crystal; symmetry; case; method; remark; hole effective mass (harmonic mean over directions) [m_0]
C5H7Br2N5; Pnma; on the lattice of C5H7Cl2N5; TASK; doubtful; 1.953